compound; symmetry; case; method; remark; result
gas-phase reaction ZnCl(OMe) → ZnCl + OMe; -; -; a collision-limit estimate on r²SCAN-D4//PBE0-D3(BJ); not checked against measurements; "log10 of an upper bound on the high-pressure rate constant in s⁻¹ at 200 °C -17.3; log10 of an upper bound on the high-pressure rate constant in s⁻¹ at 300 °C -11.2; log10 of an upper bound on the high-pressure rate constant in s⁻¹ at 400 °C -6.9"
4H-SiC; P63mc; interstitial C next to interstitial O, 4H polytype, charge +2, Cs symmetry, local vibrational mode: the highest of 6 found about its light atoms, mainly a stretch of C-C; HSE06 at r²SCAN's lattice; further local modes may be missing; harmonic frequency 1534 cm-1
H-covered Si(110) with one adatom bound to each topmost Si; -; etch step (*Si)(*SiH)2SiH + CF2(g) → (*Si)(*SiH)SiH-CF2-*SiH (CF2 inserting into the Si-Si chain bond), 1.25 nm² surface cell; HSE06-D3(BJ)//r²SCAN+rVV10 with a CCSD(T) cluster correction; not checked against measurements; "energy of adsorption before reaction (negative = favourable) -0.12 eV; E_rxn (product minus isolated reactants) -1.36 eV"
(110) SrTiO3/BaTiO3 perovskite SL; -; 1 and 1 cation planes in turn, stress-free, space group Pm, pseudocubic axes a ≤ b; r²SCAN+rVV10; "not checked against measurements; the cell is polar, so this may be a frozen ferroelectric's response; omits the quantum motion that keeps real SrTiO3 non-polar"; polarization P from ionic displacements and formal charges 18.2 μC/cm²